At the r2SCAN meta-GGA level, YNi (Pm-3m, no. 221) shows an electron mean free path at room temperature of 8.705 nm. At the r2SCAN meta-GGA level, MgLu₂Ag (Fm-3m, no. 225) shows an electron mean free path at room temperature of 5.040 nm. At the GGA-PBEsol level, In₃Li (Pm-3m, no. 221) shows an electron mean free path at room temperature of 9.648 nm. According to r2SCAN meta-GGA, Y₂CuGa (Fm-3m, no. 225) has an electron mean free path at room temperature of 4.260 nm. At the GGA-PBEsol level, Rh₂LiSi₂ (P4/mbm, no. 127) shows an electron mean free path at room temperature of 9.433 nm. At the GGA-PBEsol level, ordered Ba₀.₅Ca₀.₅ (Fd-3m, no. 227) (remark: doubtful) shows an electron mean free path at room temperature of 5.721 nm. According to r2SCAN meta-GGA, La₂AgAu (Amm2, no. 38) has an electron mean free path at room temperature of 5.826 nm. At the GGA-PBEsol level, SrPtSb (P63/mmc) shows an electron mean free path at room temperature of 2.893 nm. At the r2SCAN meta-GGA level, ScCuIn (F-43m, no. 216) shows an electron mean free path at room temperature of 3.625 nm. At the r2SCAN meta-GGA level, Y₆Al₂N (Fm-3m, no. 225) shows an electron mean free path at room temperature of 3.131 nm. At the GGA-PBEsol level, Ti3NbC2N2 (P4mm) (on the lattice of Ti3VC2N2) shows an electron mean free path at room temperature of 5.211 nm. According to r2SCAN meta-GGA, C15 Laves phase BaPd₂ (remark: doubtful) has an electron mean free path at room temperature of 23.00 nm. At the r2SCAN meta-GGA level, AlB2-type TaB₂ shows an electron mean free path at room temperature of 5.562 nm. According to r2SCAN meta-GGA, Mo has an electron mean free path at room temperature of 13.25 nm. At the r2SCAN meta-GGA level, HfVW₂ (F-43m, no. 216) shows an electron mean free path at room temperature of 3.926 nm. According to r2SCAN meta-GGA, HfZnNiAl (F-43m, no. 216) has an electron mean free path at room temperature of 4.624 nm. At the r2SCAN meta-GGA level, Ta₂AuAl (Cmm2, no. 35) (keeping the Ta₂AuZn lattice) shows an electron mean free path at room temperature of 7.656 nm. At the GGA-PBEsol level, Al₂NP (P-4m2, no. 115) (-2.4% [100] uniaxial strain) shows an electron mean free path at room temperature of 19.30 nm. At the r2SCAN meta-GGA level, TaInS2 (P-6m2) shows an electron mean free path at room temperature of 6.012 nm. At the r2SCAN meta-GGA level, Y₂GaAg (Fm-3m, no. 225) shows an electron mean free path at room temperature of 6.076 nm. At the GGA-PBEsol level, Ba₂NiGe (R3m, no. 160) (remark: doubtful) shows an electron mean free path at room temperature of 6.305 nm. According to r2SCAN meta-GGA, Sr₂CaZn (P4mm, no. 99) (remark: doubtful) has an electron mean free path at room temperature of 8.944 nm. At the GGA-PBEsol level, AlB2-type MgB₂ (P6/mmm, no. 191) shows an electron mean free path at room temperature of 19.39 nm. At the r2SCAN meta-GGA level, NbW2Mo (Fm-3m) shows an electron mean free path at room temperature of 17.81 nm. At the r2SCAN meta-GGA level, Zr3Ga (Pm-3m) (on the lattice of Zr3Sn) shows an electron mean free path at room temperature of 3.469 nm.